Computed values

Q: What does HISS give for missing oxygen atom in amorphous In-Ga-Zn oxide with In, Ga and Zn in the atomic ratio 5:1:6 (162-atom sample no. 5, Fermi level at the conduction band minimum, against ½O2) (remark: a learned potential made the glass; not checked against measurements)?
A: The minimum formation energy among the sites for charge +2 is 3.06 eV and the minimum formation energy among the sites for charge 0 is 3.18 eV.

Task: estimate the r2SCAN result for interstitial H in amorphous InGaZnO4 (168-atom sample no. 3, Fermi level at the conduction band minimum, against ½H2) (remark: a learned potential made the glass; not checked against measurements; includes a lasting rearrangement of the glass).
Answer: formation energy of a hydroxyl with two nearby trapped electrons at the most stable site in charge state -1 -0.10 eV

Q: What does r2SCAN give for hydrogen interstitial (H_i) in amorphous Ga-Zn oxide with Ga:Zn = 2:1 (168-atom sample no. 3, Fermi level at the conduction band minimum, against ½H2) (remark: a learned potential made the glass; not checked against measurements)?
A: The minimum formation energy among the sites for charge +1 is -0.76 eV and the minimum formation energy across sites in the -1 charge state, excluding non-hydride configurations at -1 is 0.37 eV.

Task: estimate the HISS result for H_i in amorphous Ga2O3 (180-atom sample no. 7, Fermi level at the conduction band minimum, against ½H2) (remark: a learned potential made the glass; not checked against measurements; includes a lasting rearrangement of the glass).
Answer: formation energy of a hydroxyl with two nearby trapped electrons at the most stable site in charge state -1 -0.85 eV